Computed values

| Compound | Symmetry | Case | Theory | Remark | Result |
|---|---|---|---|---|---|
| Rh2Ta | I4_1/amd, No. 141 | - | MACE-MPA-0 (machine-learned potential) | - | cell volume per atom 15.2 Å3/atom |
| ordered Mg0.5Zn0.5Ge0.5Si0.5As2 | I-4, No. 82 | - | MACE-MPA-0+D3(BJ) (machine-learned potential) | - | formation energy -0.18 eV atom⁻¹ |
| SnMnY2O6 | R3, No. 146 | neutral interstitial hydrogen, 40-atom supercell | r²SCAN | - | M_tot per cell 19 μB; maximum local spin moment 4.296 μB |
| RhPdCaGeP | C2, No. 5 | - | rev-vdW-DF2 | - | theoretical energy band gap 0.00 eV |
| GaAlBi2 | R3m | neutral Bi vacancy (next to 3 Al and 1 Ga), 28-atom cell, from the pure elements | LDA | doubtful: it includes the strain energy of another functional's geometry | formation energy 2.72 eV |
| AlIn2PAs2 | I-4m2, No. 119 | - | GGA-PBEsol | doubtful | average high-frequency dielectric constant 12.70; static refractive index n(0) averaged over directions 3.564 |
| TaNb2Ge2 | P4/mbm | - | r²SCAN | - | reflectance at 589 nm 55.05 %; refractive index at a wavelength of 589 nm 3.078; refractive index at a wavelength of 193 nm 2.700; optical constant k at λ = 193 nm 2.249 |
| PdY | P2_1/m, No. 11 | - | revTPSS | - | average DOS within approximately ±0.4 eV of the Fermi level 0.662 states/eV per atom |
| (1 0 0)-oriented NaO2Cl surface | C2/c, No. 15 | 11.6 Å thick film | HSE12 | - | ionization energy 6.55 eV |
| ordered SnS1.6Se0.4 | P-3m1, No. 164 | chlorine atom occupying a sulfur lattice site (site 3 of 4), substitution level 1/24 | r2SCAN+rVV10 | doubtful | M_tot per cell 0.261 μB; maximum local spin moment 0.024 μB |
| (10-10)-oriented InSbTe2 surface | R-3m, No. 166 | 5.1 Å thick film | GGA-PBEsol | - | work function φ 4.35 eV |
| ordered NbMo0.5W0.5Se4 | Pm, No. 6 | - | r2SCAN+D3(BJ) | doubtful: the cell may not be fully relaxed | excess enthalpy over a mechanical mixture of R3m NbMoSe4 and R3m NbWSe4 -1.227 meV atom⁻¹ |